Computed values

[rev-vdW-DF2] HfPtSe4 [P-3m1]: electronic density of states near the Fermi level (within about 0.4 eV) = 0.161 states/eV per atom
[revTPSS] MgCu2SiSe4 [Pmn21], -4.5% uniaxial strain along [100]: harmonic average of the effective mass of holes over crystal directions = 0.472 m0
[PBE] W3MoO12 [P4mm], under 4 GPa pressure (remark: doubtful): harmonic average of the effective mass of holes over crystal directions = 1.647 m0
[MACE-MPA-0 (machine-learned potential)] CoNi2Si6 [Immm], under 10 GPa pressure: cell volume per atom = 13 Å^3/atom
[PET-OMat-S (machine-learned potential)] AuAg3Sn4 [C2/m] (remark: doubtful: it relaxed to a cell whose proportions differ from the given one's by over 8%; without LO-TO splitting): highest Γ-point phonon frequency = 171 cm-1
[LDA] NiPt [Pm-3m]: electronic density of states near the Fermi level (within about 0.2 eV) = 1.650 states/eV per atom, mean Fermi speed = 3.221 10⁵ m/s, relative energy E_rel vs. the CuPt-type polymorph = 17.35 meV per atom
[PBEsol] Hf4ZrN5 [R-3m], ε_[11-20] = +1%, uniaxial: length of lattice vector c = 38.99 angstrom, density ρ = 12.68 g/cm3, average distance from each atom to its closest neighbor = 2.239 angstrom, minimum first-shell distance around Hf = 2.219 angstrom, maximum first-shell bond length around hafnium = 2.259 angstrom, average transverse strain = -0.298 %
[PBEsol] GeCO4 [F-43m]: bulk modulus = 156 GPa
[PBE] NbWMo5 [Fmm2], ε_[001] = +1.6%, uniaxial: electronic density of states near the Fermi level (within about 0.2 eV) = 0.526 states/eV per atom
[PBE] PdNi3Sn4 [Pm], +3% biaxial strain in the (100) plane: electronic density of states near the Fermi level (within about 0.2 eV) = 0.365 states/eV per atom
[PET-MAD-S 1.6 (machine-learned potential)] Pb3Zn2SeTe4 [C2/m]: lowest zone-center optical phonon frequency (negative if imaginary) = -50.18 cm-1
[TPSS] Pb2NbHfO6 [P4/mmm]: electronic density of states near the Fermi level (within about 0.2 eV) = 0.382 states/eV per atom
[PBE] chalcopyrite silver aluminum telluride: harmonic average of the effective mass of holes over crystal directions = 0.247 m0
[PBE] InGaAl4N6 [P3m1]: E_form = -0.9 eV atom⁻¹
[PBE] strontium lanthanum gallate (SrLaGaO4) [I4mm]: me* = 0.69 m0
[HSE06@PBE] tin carbide (SnC) [P6_3mc]: theoretical Eg = 1.4 eV